DFT results

## InGaAs2 (P-4m2, No. 115), (100)-oriented surface, 6.2 Å slab
PET-MAD-S 1.6 (machine-learned potential) results
surface energy: 0.66 J/m2

## PrIr2Ge2 (P4/nmm, No. 129), (100)-oriented surface, 4.2 Å slab
PBEsol+SOC results
surface energy: 1.45 J/m2